Task: estimate the rev-vdW-DF2 result for ordered W$_{0.25}$Mo$_{0.75}$Te$_{0.25}$SSe$_{0.75}$ (space group Pm, No. 6).
Answer: computed band gap 0.7 eV